Computed values

ZrTe (No. 187), +1.5% biaxial strain parallel to (0001), zero out-of-plane strain by PBE => average v_F 2.861 10⁵ m/s, E_strained − E_unstrained 5.518 meV per atom, ⟨σ_∥⟩ (tension positive) 2.628 GPa
L12 Au3Ni (Pm-3m), at 6 GPa by PBEsol => average v_F 5.044 10⁵ m/s
Ru3Ir (No. 25) by vdW-DF2 (remark: doubtful) => average v_F 4.637 10⁵ m/s
B2 WMo (Pm-3m) by SCAN (remark: doubtful) => average v_F 6.327 10⁵ m/s
zinc blende WN by vdW-DF-cx (remark: doubtful) => average v_F 4.638 10⁵ m/s
CdSe (Fm-3m) by PW91 => average v_F 4.144 10⁵ m/s
NiAs-type PtPb by r2SCAN (remark: doubtful) => average v_F 8.836 10⁵ m/s
AgAl (No. 166), initial space group R-3m by LDA (remark: doubtful) => average v_F 8.573 10⁵ m/s
NiGe2 (No. 164) by PBEsol (remark: doubtful) => average v_F 8.867 10⁵ m/s
ZrMoN2 (No. 164), under biaxial strain of +2% in the (11-20) plane by optB86b-vdW (remark: doubtful) => average v_F 3.243 10⁵ m/s
rock-salt AgF (Fm-3m) by AM05 => average v_F 2.108 10⁵ m/s
L11 PtCu (R-3m), +1% biaxial strain in the (0001) plane by r2SCAN => average v_F 7.720 10⁵ m/s, E_strained − E_unstrained 2.701 meV per atom, ⟨σ_∥⟩ (tension positive) 3.609 GPa